{"compound": "Ba2AgC", "space_group": "C2", "method": "r2SCAN", "density [g/cm³]": 4.67, "energy above competing phases [meV/atom]": 61, "cohesive energy [eV/atom]": 3.77, "states at Fermi level [per eV per atom]": 0.77}
{"compound": "WFeBi2", "space_group": "P4/nmm", "method": "r2SCAN+rVV10", "density [g/cm³]": 11.75, "energy above competing phases [meV/atom]": 99, "cohesive energy [eV/atom]": 4.50, "states at Fermi level [per eV per atom]": 0.57}
{"compound": "ZnY2GeO6", "space_group": "Ibca", "method": "r2SCAN", "density [g/cm³]": 5.57, "energy above competing phases [meV/atom]": 50, "cohesive energy [eV/atom]": 5.88}
{"compound": "BeB2O4", "space_group": "I4cm", "method": "r2SCAN", "density [g/cm³]": 1.79, "energy above competing phases [meV/atom]": 57, "cohesive energy [eV/atom]": 6.58}
{"compound": "Sc2NiSbO6", "space_group": "R3", "method": "r2SCAN+U+rVV10", "density [g/cm³]": 4.96, "energy above competing phases [meV/atom]": 46}
{"compound": "RaBaSiO4", "space_group": "Pnma", "method": "r2SCAN", "density [g/cm³]": 6.55, "energy above competing phases [meV/atom]": -10, "cohesive energy [eV/atom]": 6.01}
{"compound": "ScGeNbO6", "space_group": "P-1", "method": "r2SCAN", "density [g/cm³]": 5.29, "energy above competing phases [meV/atom]": 38}
{"compound": "FeSrSiO4", "space_group": "P1", "method": "r2SCAN+U", "density [g/cm³]": 4.29}
{"compound": "Nb2Fe2La2Ca3As2N6S", "space_group": "I4/mmm", "method": "PBEsol", "density [g/cm³]": 5.61, "energy above competing phases [meV/atom]": 28, "states at Fermi level [per eV per atom]": 0.10}
{"compound": "Hf2TiN", "space_group": "Immm", "method": "r2SCAN", "density [g/cm³]": 10.72, "energy above competing phases [meV/atom]": 60, "cohesive energy [eV/atom]": 6.57, "states at Fermi level [per eV per atom]": 0.45}
{"compound": "ScFeSb2O6", "space_group": "P21/c", "method": "r2SCAN+U+rVV10", "density [g/cm³]": 5.25, "energy above competing phases [meV/atom]": 34}
{"compound": "Sn4CrNb", "space_group": "F222", "method": "r2SCAN", "density [g/cm³]": 7.82, "energy above competing phases [meV/atom]": 88, "cohesive energy [eV/atom]": 3.80, "states at Fermi level [per eV per atom]": 0.53}
{"compound": "ZnSi2O5", "space_group": "P21", "method": "r2SCAN", "density [g/cm³]": 3.16, "energy above competing phases [meV/atom]": 19, "cohesive energy [eV/atom]": 5.80}
{"compound": "MgBaO2", "space_group": "P3121", "method": "r2SCAN", "density [g/cm³]": 4.74, "energy above competing phases [meV/atom]": 55, "cohesive energy [eV/atom]": 5.17}
{"compound": "IrAlH6", "space_group": "P312", "method": "r2SCAN", "density [g/cm³]": 4.54, "energy above competing phases [meV/atom]": 29, "cohesive energy [eV/atom]": 3.32}
{"compound": "bismuth oxide fluoride", "space_group": "P42/m", "experiment": "BiOF (E0_1 type, P4/nmm): density = 9.1 g/cm³", "method": "r2SCAN", "density [g/cm³]": 7.36, "energy above competing phases [meV/atom]": 80, "cohesive energy [eV/atom]": 3.87}